| Crystal | Symmetry | Theory | Bulk modulus B [GPa] |
|---|---|---|---|
| tetragonal KAg$_{5}$Te$_{3}$ | P4$_{2}$/mnm, No. 136 | r2SCAN+rVV10 | 35 |
| V3GaC | Cmcm | r2SCAN | 195 |